[MVS] tetragonal ordered BaIn2.5Al1.5 (space group P-4m2, tetragonal): density of electronic states g(E) within roughly 0.4 eV on either side of the Fermi level = 0.236 states/eV per atom
[HSE06] monoclinic Sn3In5Au3Cu (space group Cm, monoclinic): density of electronic states g(E) within roughly 0.4 eV on either side of the Fermi level = 0.295 states/eV per atom, formation energy referenced to the I-42m phases of Au4In5Sn3 and Cu4In5Sn3 = 4.191 meV/atom
[r²SCAN] La3Pd8Cu (space group Cm), neutral La vacancy (next to 4 La and 12 Pd), 36-atom cell: density of electronic states g(E) within roughly 0.4 eV on either side of the Fermi level = 0.462 states/eV per atom
[GGA-PBEsol] L12 CuAu3, Nb dopant on a Cu site (NbCu), on 1 of 8 sublattice sites: density of electronic states g(E) within roughly 0.4 eV on either side of the Fermi level = 0.442 states/eV per atom
[GGA-PBEsol] orthorhombic Ta3HfSi2 (space group Fmm2, orthorhombic), neutral missing Si atom (VSi), calculated in a cell of 36 atoms: density of electronic states g(E) within roughly 0.4 eV on either side of the Fermi level = 0.619 states/eV per atom
[GGA-PBEsol] Ti8Ru3Pd (space group P4/mmm), neutral Ru vacancy (site 2 of 2), 48-atom cell: density of electronic states g(E) within roughly 0.4 eV on either side of the Fermi level = 0.916 states/eV per atom
[optB88-vdW] NiSeS (space group P213), Co substituting for Ni, 1 in 8 (remark: doubtful: the average over energy may be far from the value at the Fermi level itself, and can even change the other way): density of electronic states g(E) within roughly 0.4 eV on either side of the Fermi level = 0.684 states/eV per atom
[GGA-PBEsol] orthorhombic SnPd2SrAs (space group Fmm2, orthorhombic): density of electronic states g(E) within roughly 0.4 eV on either side of the Fermi level = 0.464 states/eV per atom
[GAM] Mg5In (space group Cmmm), neutral Mg vacancy (site 3 of 3), 36-atom cell: density of electronic states g(E) within roughly 0.4 eV on either side of the Fermi level = 0.456 states/eV per atom
[HSE06] monoclinic NbMoAs3 (space group C2/m, monoclinic): density of electronic states g(E) within roughly 0.4 eV on either side of the Fermi level = 0.345 states/eV per atom
[GGA-PBEsol] tetragonal InZnN (space group P4/nmm, tetragonal): density of electronic states g(E) within roughly 0.4 eV on either side of the Fermi level = 0.340 states/eV per atom
[r²SCAN] monoclinic Nb6C5 (space group C2/m), Cd substituting for Nb (site 2 of 2), 1 in 18: density of electronic states g(E) within roughly 0.4 eV on either side of the Fermi level = 0.301 states/eV per atom